First-principles data

| compound | case | theory | remark | maximum possible log10 k∞ at 200 °C, k∞ in s⁻¹ | maximum possible log10 k∞ at 300 °C, k∞ in s⁻¹ | maximum possible log10 k∞ at 400 °C, k∞ in s⁻¹ |
|---|---|---|---|---|---|---|
| gas-phase reaction Hf(MeCp)(OEt)3 → Hf(MeCp)(OEt)2 + OEt | - | a collision-limit estimate on ωB97M(2)//PBE0-D3(BJ) | not checked against measurements | -31.7 | -22.5 | -16.2 |
| gas-phase reaction Zr(NMe2)2(OiPr)2 → Zr(NMe2)(OiPr)2 + NMe2 | - | a collision-limit estimate on CCSD(T)//PBE0-D3(BJ) | not checked against measurements | -20.1 | -13.1 | -8.2 |
| gas-phase reaction AlMeCl2(PMe3) → AlMeCl2 + PMe3 | - | a collision-limit estimate on CCSD(T)//PBE0-D3(BJ) | not checked against measurements | 4.8 | 7.2 | 8.8 |
| gas-phase reaction MoO(OtBu)4 → MoO(OtBu)3 + OtBu | - | a collision-limit estimate on ωB97M-V//PBE0-D3(BJ) | not checked against measurements | -4.3 | 0.1 | 3.3 |
| gas-phase reaction MoF3Cl2 → MoF3Cl + Cl | - | a collision-limit estimate on r2SCAN-D4//PBE0-D3(BJ) | not checked against measurements | -13.1 | -7.8 | -4.2 |
| gas-phase reaction SnH3(NEtMe) → SnH3 + NEtMe | - | a collision-limit estimate on ωB97M(2)//PBE0-D3(BJ) | not checked against measurements | -9.6 | -4.7 | -1.3 |
| gas-phase reaction [Cd(NMe2)2]2 → 2 Cd(NMe2)2 | - | a collision-limit estimate on PBE0-D3(BJ) | not checked against measurements | 5.4 | 7.9 | 9.6 |
| gas-phase reaction Ga(OtBu) → Ga + OtBu | - | a collision-limit estimate on ωB97M-V//PBE0-D3(BJ) | not checked against measurements | -28.0 | -20.2 | -14.8 |
| gas-phase reaction Si(OMe)3(OEt) → Si(OMe)3 + OEt | - | a collision-limit estimate on ωB97M-V//PBE0-D3(BJ) | not checked against measurements | -37.2 | -27.2 | -20.1 |
| gas-phase reaction LaCp3(NCMe) → LaCp3 + MeCN | NCMe: acetonitrile | a collision-limit estimate on r2SCAN-D4//PBE0-D3(BJ) | not checked against measurements | 9.6 | 10.9 | 11.8 |
| gas-phase reaction [InH2(OiPr)]2 → 2 InH2(OiPr) | - | a collision-limit estimate on PBE0-D3(BJ) | not checked against measurements | -2.0 | 1.9 | 4.7 |
| gas-phase reaction SiCl3(NEtMe) → SiCl3 + NEtMe | - | a collision-limit estimate on r2SCAN-D4//PBE0-D3(BJ) | not checked against measurements | -20.6 | -13.6 | -8.6 |
| the gas-phase reaction AlMe2(SiCl3) → AlMe2 + SiCl3 | - | a collision-limit estimate on r2SCAN-D4//PBE0-D3(BJ) | not checked against measurements | -13.3 | -7.8 | -4.0 |
| gas-phase reaction As(vinyl)Cl2 → AsCl2 + vinyl | - | a collision-limit estimate on ωB97M(2)//PBE0-D3(BJ) | not checked against measurements | -14.1 | -8.4 | -4.3 |
| the gas-phase reaction CHBr3 → CHBr2 + Br | - | a collision-limit estimate on PBE0-D3(BJ) | not checked against measurements | -9.1 | -4.5 | -1.2 |
| the gas-phase reaction MnI(CO)5 → MnI(CO)4 + CO | - | a collision-limit estimate on r2SCAN-D4//PBE0-D3(BJ) | not checked against measurements | 3.4 | 6.0 | 7.9 |
| the gas-phase reaction SbH2(OiPr) → SbH2 + OiPr | - | a collision-limit estimate on ωB97M(2)//PBE0-D3(BJ) | not checked against measurements | -12.5 | -7.1 | -3.3 |
| gas-phase reaction InHF2 → InHF + F | - | a collision-limit estimate on ωB97M(2)//PBE0-D3(BJ) | not checked against measurements | -34.3 | -25.3 | -19.0 |
| gas-phase reaction SiF3(OtBu) → SiF2(OtBu) + F | - | a collision-limit estimate on CCSD(T)//PBE0-D3(BJ) | not checked against measurements | -58.3 | -45.0 | -35.7 |
| gas-phase reaction PbF4 → PbF3 + F | - | a collision-limit estimate on r2SCAN-D4//PBE0-D3(BJ) | not checked against measurements | -14.4 | -8.8 | -4.8 |
| gas-phase reaction CH2Cl2 → CH2Cl + Cl | - | a collision-limit estimate on r2SCAN-D4//PBE0-D3(BJ) | not checked against measurements | -17.3 | -11.2 | -7.0 |
| the gas-phase reaction GaF3(NCMe) → GaF3 + MeCN | NCMe: acetonitrile | a collision-limit estimate on PBE0-D3(BJ) | not checked against measurements | 4.8 | 6.9 | 8.4 |
| the gas-phase reaction Hf(SiH3)(OMe)3 → Hf(SiH3)(OMe)2 + OMe | - | a collision-limit estimate on CCSD(T)//PBE0-D3(BJ) | not checked against measurements | -39.4 | -29.1 | -21.8 |
| gas-phase reaction W(C6H6)2 → W(C6H6) + C6H6 | - | a collision-limit estimate on ωB97M(2)//PBE0-D3(BJ) | not checked against measurements; far from the other functionals; a ground state's spin is unsure | -27.1 | -18.9 | -13.2 |